DFT results

- non-crystalline InGaZnO4, O atom (neighbours Ga at 1.87 Å (which has 4 O), Zn at 1.92 Å (3 O), Zn at 2.08 Å (4 O), Zn at 2.19 Å (5 O)), undefected host, quenched structure no. 8, broadening width 1 eV, energies corrected to reproduce the experimental peak in ZnO: r2SCAN with a full core hole (remark: such values missed their lab check; a learned potential made the glass) onset of the O K-edge absorption (where the cross-section reaches 0.25 Mb) 532.17 eV, centroid of the O K-edge absorption (over 528 to 548 eV) 538.68 eV, peak energy of the O K-edge absorption (1st of 2 peaks) 534.3 eV, peak energy of the O K-edge absorption (2nd of 2 peaks) 542.1 eV